HSE06+D3 predicts that Na3AuO2 (Ibam) has a net spin moment of 0.0 μB/atom.

DFT-HSE06 predicts that VLiN₂ (P4/nmm, no. 129) has an atomic volume of 11 Å^3/atom.